First-principles data

Remeika phase Sn$_{13}$Rh$_{4}$Sr$_{3}$
functional: r2SCAN
ε′(633 nm): 1.7
imaginary relative permittivity (2nk) at 633 nm: 26

In$_{2}$PdMg$_{2}$ in I4$_{1}$/amd
functional: r2SCAN
ε′(633 nm): -19
imaginary relative permittivity (2nk) at 633 nm: 16

AlGa$_{2}$Mg$_{8}$ in Immm
functional: r2SCAN
ε′(633 nm): -27
imaginary relative permittivity (2nk) at 633 nm: 41

Al$_{2}$InAu$_{7}$ in I4/mmm
functional: r2SCAN
ε′(633 nm): -20
imaginary relative permittivity (2nk) at 633 nm: 12

AlNi in P2$_{1}$3
functional: r2SCAN
ε′(633 nm): 4.9
imaginary relative permittivity (2nk) at 633 nm: 13

Ga$_{3}$PtCa$_{2}$ in Cm
functional: r2SCAN
ε′(633 nm): -1.5
imaginary relative permittivity (2nk) at 633 nm: 19

Ga$_{4}$Ti$_{8}$CN$_{3}$ in P-3m1
functional: r2SCAN
ε′(633 nm): 7.0
imaginary relative permittivity (2nk) at 633 nm: 22

Nb15Ru in Pm-3m
functional: r2SCAN
ε′(633 nm): -4.0
imaginary relative permittivity (2nk) at 633 nm: 26

Y$_{3}$As$_{2}$Se in Immm
functional: r2SCAN
ε′(633 nm): 7.8
imaginary relative permittivity (2nk) at 633 nm: 3.3

Co$_{3}$Hf$_{2}$Si in P6$_{3}$/mmc
functional: r2SCAN
ε′(633 nm): -1.8
imaginary relative permittivity (2nk) at 633 nm: 25

Zn$_{4}$Y in Cmcm
functional: r2SCAN
ε′(633 nm): -8.7
imaginary relative permittivity (2nk) at 633 nm: 7.9

Sn$_{4}$ZnPd$_{3}$Ca$_{2}$ in P-4m2
functional: r2SCAN
ε′(633 nm): -8.5
imaginary relative permittivity (2nk) at 633 nm: 9.8